Computed values

Calculations on K2TeCl4Br2 in I4/mmm, No. 139 with PET-OMAD-S (machine-learned potential) (remark: without LO-TO splitting) yield a maximum zone-center phonon frequency (no LO-TO splitting) of 276 cm^-1. With HSE, we obtain for Cd6S2SeTe3 in P3m1, No. 156 (uniaxial [0001] strain of -1%) an average strain perpendicular to the loading direction of 0.307 %. With GGA-PBEsol, we obtain for LuOH in R-3m, No. 166 a bulk elastic modulus of 126 GPa. Calculations on HfAg3NaTe4 in P-43m, No. 215 with GLLB-SC yield a mh* (harmonic average over directions) of 0.532 m0. With GGA-PBEsol, we obtain for FeLuSr2O6 in Fm-3m, No. 225 (under biaxial strain of +1% in the (001) plane) (remark: not the ground state) a net spin moment of 0.30 Bohr magnetons per atom. Calculations on AlIn5P4As2 in P3m1, No. 156 (+3% biaxial (11-20) strain at constant perpendicular cell length) with GGA-PBEsol yield an energy relative to the unstrained structure of 20.30 meV per atom and an average in-plane stress (σxx + σyy)/2 (tensile > 0) of 3.955 GPa. With PET-OMat-S (machine-learned potential), we obtain for SnNi2AuIn2 in Cmmm a softest optical mode frequency at q = 0 (negative if unstable) of 50.82 cm^-1. With MACE-MPA-0 (machine-learned potential), we obtain for Al2In3P5 in R-3m, No. 166 a formation enthalpy of -0.13 eV/atom. With LDA, we obtain for TaNb3As2Bi2 in Cm, No. 8 a DOS within ~0.2 eV of EF of 0.294 states/eV per atom. Calculations on Mg2FeH6 (dimagnesium iron hexahydride) in Fm-3m, No. 225 with GGA-PBEsol yield a formation enthalpy of -0.39 eV/atom. When it is measured, the formation enthalpy is -232.2 kJ/mol. With r²SCAN, we obtain for RbGeBi in P63mc (+1.8% shear strain between [1-100] and [0001]) an energy relative to the unstrained structure of 0.513 meV per atom and a σ_shear of 0.252 GPa. With r²SCAN, we obtain for GdLaGeN2O2 in P3m1, No. 156 a conduction-band effective mass of 0.60 m0. Calculations on Al3Co4Ge in Pmmm, No. 47 (uniaxial [001] strain of -3%) with GGA-PBEsol yield a net spin moment of 0.00 Bohr magnetons per atom. With HSE06+BSE, we obtain for C2H5N3O3 in Cc, No. 9 (under an applied pressure of 1 GPa) an Eb (lowest direct exciton) of 2.389 eV and a lowest bright exciton energy of 3.726 eV. Calculations on wurtzite cadmium(II) selenide in P63mc, No. 186 (shear strain of +2.25% between the [0001] and [11-20] directions) with EV93 yield a conduction-band effective mass of 0.12 m0. When unstrained CdSe (P63mc) is measured, the electron mass is 0.13 m_e (mean value). With r²SCAN0, we obtain for Al2In2Cu4S6TeSe in P1, No. 1 (under an applied pressure of 0.5 GPa) a calculated minimum vertical band gap of 2.797 eV. With r²SCAN, we obtain for Hg4ZnS5 in P3m1, No. 156 a mean atomic volume of 24.8 Å^3/atom. With rev-vdW-DF2, we obtain for Bi2Ag2Sr2Se3S3 in Pm, No. 6 a calculated bandgap energy of 0.89 eV. Calculations on GaMo3C2 in P63/mmc, No. 194 with PBEsol+DMFT yield a largest persistent d-electron local moment in the paramagnet of 0.166 μB, a maximum instantaneous local moment of a d shell of 1.759 μB and a quasiparticle mass renormalization of 1.113. With SOGGA, we obtain for Ge4SSe3 in Cmmm, No. 65 a mean atomic volume of 20.5 Å^3/atom. Calculations on Cu2KCsC4 in P4/mmm, No. 123 (under biaxial strain of +1.5% in the (001) plane) with HSE yield a calculated bandgap energy of 3.10 eV. With HSE, we obtain for Co4Pt4Ge in I4/mmm, No. 139 a calculated bandgap energy of 0.00 eV. With GGA-PBEsol, we obtain for hexagonal trinickel nitride a mean atomic volume of 9.5 Å^3/atom. Calculations on HfGeO4 (hafnium germanate) in Cmmm, No. 65 with LAK yield a strong-absorption onset (α = 10 μm⁻¹) of 5.764 eV, an optical reflectivity at a wavelength of 589 nm of 11.93 %, a real refractive index (589 nm) of 2.055, an extinction coefficient at 589 nm of 0.000, a real refractive index (193 nm) of 2.844 and an extinction coefficient at 193 nm of 0.644.